DFT-r2SCAN predicts that the F-decorated Σ9 (114)[1-10] symmetric tilt grain boundary in bcc W (interstitial, 2.35 solute atoms per nm²) has a shortest F-W distance of 2.15 Å, a Bader charge of the F solute of -0.82 e and an expansion normal to the boundary, relative to the clean one of 0.11 Å.